Computed values

According to rev-vdW-DF2, the transition state for diffusion of O into the Si-terminated hexagonal MoSi2(10-11) surface (the most weakly bound atom of an adsorbed layer of 5.6 O atoms/nm² (4 per cell), with the others left on the surface, between its most stable site on the surface and that up to 2.15 Å deep) (remark: the saddle leads to a state with a displaced host atom) has a largest O-induced displacement of a host atom (all O atoms in the cell combined) of 1.17 Å and a total strain energy of the substrate in the simulation cell, arising from all its O atoms of 2.90 eV.

At the HSE06 level, Fe_{Si} in 3C-silicon carbide (3C polytype, charge +1, spin 1/2, about D2d symmetry, nucleus: C with 4 Si at 1.88 to 1.89 Å, 3.62 Å from the atom with the most spin, mean of 4 alike) (remark: the ground state is unsure; may be spin-contaminated) shows an isotropic ¹³C hyperfine coupling constant of 1.61 MHz, an axial component b of the carbon-13 hyperfine tensor (A∥ = a + 2b) of 0.78 MHz and a ∫(ρ↑ − ρ↓) dV over the atom's Voronoi cell of 0.001 electrons.

According to r²SCAN, an O atom (bonded to 1 In, 1 Ga and 2 Zn; 2.94 Å from the defect) at interstitial H (charge -1; as H on metal; nearest metals In at 1.9 Å, In at 2.2 Å, Ga at 2.8 Å, Zn at 2.9 Å and In at 2.9 Å) in amorphous In-Ga-Zn-O (In:Ga:Zn = 3:1:1) (remark: not checked against measurements; a learned potential made the glass; usually not the lowest form at this charge; without the cell's charged background, about 0.2 eV higher per unit of positive charge; with the core hole its sign may differ) has an initial-state O 1s core-level binding energy shift relative to the O average in the defect-free film of 0.73 eV and an initial-state chemical shift of the O 1s XPS binding energy from the same atom's defect-free value of 0.01 eV.

At the DD-RSH-CAM level, K_{i} in silicon carbodiimide nitride (space group Aea2, orthorhombic) (remark: a lower state may be missing; the carriers may be the host's own; a further charge may be stable; this method missed its lab check) shows a sole stable charge state of 1 e.